| Crystal | Symmetry | System | Functional | Remark | Surface energy [J/m²] |
|---|---|---|---|---|---|
| β-TaON | P21/c | (11-1) surface | DFT-r2SCAN | - | 1.44 |
| Mn(SCN)2 | C2/m | (112) surface | r2SCAN+rVV10 | - | 0.19 |
| Ti4O (titanium oxide) | #64 | (131)-oriented surface | DFT-PBEsol | - | 2.28 |
| NaCrTe2 (sodium chromium telluride) | #164 | (10-10)-oriented surface | DFT-r2SCAN | - | 0.48 |
| Ca5LaCo6N6 (calcium lanthanum cobalt nitride) | #11 | (100)-oriented surface | DFT-r2SCAN | - | 1.44 |
| Nb2Mo2O11 (niobium molybdenum oxide) | #8 | (110)-oriented surface | DFT-r2SCAN | - | 0.75 |
| Cs4CI3 | #166 | (01-11)-oriented surface | DFT-r2SCAN | - | 0.14 |
| NaCr3Se5 (sodium chromium selenide) | #63 | (130)-oriented surface | DFT-r2SCAN | - | 0.43 |
| CsFeMoO5 (cesium iron molybdenum oxide) | #19 | (001)-oriented surface | DFT-r2SCAN | - | 0.46 |
| Pb2MgIrO6 (lead magnesium iridium oxide) | #12 | (11-1)-oriented surface | DFT-r2SCAN | - | 0.91 |
| ZnHf2O5 (zinc hafnium oxide) | #63 | (110)-oriented surface | DFT-r2SCAN | - | 0.92 |
| VPd6Ag | Fm-3m | (111) surface | DFT-r2SCAN | - | 1.39 |
| Na-Mg-Pb compound Na2MgPb | #63 | (310)-oriented surface | DFT-r2SCAN | - | 0.38 |
| Tc-Mn-Os compound TcMn6Os | #187 | (10-10)-oriented surface, without spin polarization | DFT-PBEsol | - | 3.30 |
| MnCo2Al4 | R-3m | (0001) surface | DFT-r2SCAN | - | 1.92 |
| ScOs2BC2 | P63/mmc | (10-12) surface | DFT-r2SCAN | - | 1.99 |
| CsCuTe3 (cesium copper telluride) | #15 | (010)-oriented surface | r2SCAN+rVV10 | - | 0.23 |
| Zn2RhIr3S8 (zinc rhodium iridium sulfide) | #215 | (110)-oriented surface | DFT-r2SCAN | may be polar | 1.19 |
| Mn2Be | I4/mcm | (100) surface | DFT-r2SCAN | - | 2.39 |
| CoFe4B12N12Se3S2 | #12 | (001)-oriented surface | DFT-r2SCAN | - | 0.06 |
| Al2GeS | #122 | (102)-oriented surface | r2SCAN+rVV10 | - | 0.94 |
| KNa2Sb (potassium sodium antimonide) | #225 | (100)-oriented surface | DFT-r2SCAN | - | 0.44 |
| Ba2CuHgO4 (Hg1201) | #123 | (101)-oriented surface | DFT-r2SCAN | - | 0.69 |
| PrH3 | C2/m | (11-1) surface | DFT-r2SCAN | - | 0.61 |